Computed values

Q: What does PBEsol ΔSCF on r²SCAN+rVV10 geometries give for a surface Si atom (bonded to Cl and 3 Si, and to C of the adsorbate; 1.8 Å below the adsorbate-free surface's top heavy atom) beside intact adsorbed CH2 on Si(100)-(2×1) with two Cl atoms per dimer, one at each end (coverage 0.85 per nm²) (remark: at best metastable, as a reacted form is lower)?
A: The Si 2p3/2 BE (vs. E_vac of the adsorbate-free surface, one-point calibration to experiment) is 105.62 eV and the ΔE_B(Si 2p3/2) relative to the substrate line is 0.61 eV.